Computed values

hybrid DFT (HSE06) predicts that rhombohedral Ra4CeMn3O12 (R-3m) has a calculated Eg of 3.70 eV.
hybrid DFT (HSE06) gives Zn2SnSe4 (I-42m) a calculated Eg of 1.95 eV.